DFT results

OH-terminated amorphous SiO₂ (4.1 OH nm⁻²), H2O adsorbed on a full inhibitor layer of (dimethylamino)trimethylsilane (bound by SiMe3(NMe2) + H* → SiC3H9* + C2H7N; 2.8 per nm²), supercell area of 1.45 nm² by transition-state theory on rev-vdW-DF2//r2SCAN+rVV10 (remark: r2SCAN+rVV10 missed its lab check on layers' densities and losses; one patch of a glass that a learned potential made; the slab has a lower form) -> Arrhenius activation energy E_a,des for desorption of the intact molecule, T = 250 °C 0.38 eV, log10 of the first-order rate constant for molecular desorption in s⁻¹ at 150 °C 10.8, log10 of the first-order rate constant for molecular desorption in s⁻¹ at 250 °C 11.7, log10 of the first-order rate constant for molecular desorption in s⁻¹ at 350 °C 12.3, log10 of the first-order rate constant for molecular desorption in s⁻¹ at 450 °C 12.6
clean W(110), tetrakis(dimethylamido)hafnium adsorbed on a full inhibitor layer of iodoethane (bound by EtI → C2H4* + I* + ½ H2; 2.7 per nm²), less one molecule per cell,, supercell area of 1.48 nm² by transition-state theory on rev-vdW-DF2//r2SCAN+rVV10 (remark: not checked against measurements; the reference layer relaxed to a lower form; with estimated vibrations) -> Arrhenius activation energy E_a,des for desorption of the intact molecule, T = 250 °C 0.74 eV, log10 of the first-order rate constant for molecular desorption in s⁻¹ at 150 °C 10.3, log10 of the first-order rate constant for molecular desorption in s⁻¹ at 250 °C 12.0, log10 of the first-order rate constant for molecular desorption in s⁻¹ at 350 °C 13.1
amorphous Si₃N₄ film surface with NH₂ and NH site densities of 4.3 and 4.3 nm⁻², respectively, HfCl4 adsorbed on a full inhibitor layer of benzoic acid (bound by PhCOOH + NH2* → C7H5O2* + NH3; 4.3 per nm²), less one molecule per cell,, supercell area of 1.16 nm² by transition-state theory on rev-vdW-DF2//r2SCAN+rVV10 (remark: not checked against measurements; one patch of a glass that a learned potential made; the slab has a lower form; with estimated vibrations) -> Arrhenius activation energy E_a,des for desorption of the intact molecule, T = 250 °C 0.40 eV, log10 of the first-order rate constant for molecular desorption in s⁻¹ at 150 °C 11.7, log10 of the first-order rate constant for molecular desorption in s⁻¹ at 250 °C 12.6
clean Ru(0001), RuO4 adsorbed on a full inhibitor layer of N,N-dimethylaniline (bound by PhNMe2 → C8H10N* + ½ H2; 1.9 per nm²), supercell area of 1.57 nm² by transition-state theory on r2SCAN+rVV10 (remark: not checked against measurements; with estimated vibrations) -> Arrhenius activation energy E_a,des for desorption of the intact molecule, T = 250 °C 2.65 eV, log10 of the prefactor of molecular desorption in s⁻¹ at 250 °C 17.7, log10 of the first-order rate constant for molecular desorption in s⁻¹ at 150 °C -13.9, log10 of the first-order rate constant for molecular desorption in s⁻¹ at 250 °C -7.9, log10 of the first-order rate constant for molecular desorption in s⁻¹ at 350 °C -3.8
OH-terminated amorphous Al₂O₃ (7.2 OH nm⁻²), tricarbonyl(cycloheptatriene)molybdenum adsorbed on a full inhibitor layer of bis(dimethylamino)dimethylsilane (bound by SiMe2(NMe2)2 + H* → SiC4H12N* + C2H7N; 1.8 per nm²), less one molecule per cell,, supercell area of 1.11 nm² by transition-state theory on rev-vdW-DF2//r2SCAN+rVV10 (remark: not checked against measurements; one patch of a glass that a learned potential made; the slab has a lower form; with estimated vibrations) -> Arrhenius activation energy E_a,des for desorption of the intact molecule, T = 250 °C 0.82 eV, log10 of the first-order rate constant for molecular desorption in s⁻¹ at 150 °C 9.4, log10 of the first-order rate constant for molecular desorption in s⁻¹ at 250 °C 11.3, log10 of the first-order rate constant for molecular desorption in s⁻¹ at 350 °C 12.6
OH-terminated amorphous HfO₂ (6.7 OH nm⁻²), (cyclopentadienyl)tris(dimethylamido)hafnium adsorbed on a full inhibitor layer of hexanethiol (bound by HexSH + OH* → C6H13S* + H2O; 4.2 per nm²), less one molecule per cell,, supercell area of 1.19 nm² by transition-state theory on rev-vdW-DF2//r2SCAN+rVV10 (remark: not checked against measurements; one patch of a glass that a learned potential made; the reference layer relaxed to a lower form; with estimated vibrations) -> Arrhenius activation energy E_a,des for desorption of the intact molecule, T = 250 °C 0.73 eV, log10 of the first-order rate constant for molecular desorption in s⁻¹ at 150 °C 10.4, log10 of the first-order rate constant for molecular desorption in s⁻¹ at 250 °C 12.1
clean Mo(110), triethylaluminium adsorbed on a full inhibitor layer of (dimethylamino)trimethylsilane (bound by SiMe3(NMe2) → SiC5H14N* + ½ H2; 2.0 per nm²), less one molecule per cell,, supercell area of 1.54 nm² by transition-state theory on r2SCAN+rVV10 (remark: not checked against measurements; with estimated vibrations) -> Arrhenius activation energy E_a,des for desorption of the intact molecule, T = 250 °C 2.61 eV, log10 of the prefactor of molecular desorption in s⁻¹ at 250 °C 19.9, log10 of the first-order rate constant for molecular desorption in s⁻¹ at 150 °C -11.3, log10 of the first-order rate constant for molecular desorption in s⁻¹ at 250 °C -5.3, log10 of the first-order rate constant for molecular desorption in s⁻¹ at 350 °C -1.3